formula; symmetry; functional; average Sr-site bond length (7 nearest neighbors) [Å]
Sr2Sc2O5; C2/m; DFT (r2SCAN); 2.637
Sr4ZnCuO6; C2/m; DFT (r2SCAN); 2.602